Computed values

## Ti5W2Zn4Zr in I4/mmm
PBEsol results
lowest optical phonon frequency at Γ (imaginary shown as negative): 82.16 1/cm

## BBeSi in F-43m
HSE06 results
calculated VBM–CBM gap: 0.00 eV